Cs2NaIrF6 (Fm-3m) by r2SCAN, at 300 K with vibrations => r2SCAN volume at 300 K including vibrational effects 17.23 Å³ per atom
Tb₄PtGa₁₂ (Im3̄m) by r2SCAN, at 300 K with vibrations => r2SCAN volume at 300 K including vibrational effects 18.78 Å³ per atom
Sc₆Ni₁₈Ge₁₁ (Immm) by r2SCAN, at 300 K with vibrations => r2SCAN volume at 300 K including vibrational effects 13.31 Å³ per atom
epsilon1-copper germanide (Pmmn) by r2SCAN, at 300 K with vibrations => r2SCAN volume at 300 K including vibrational effects 12.60 Å³ per atom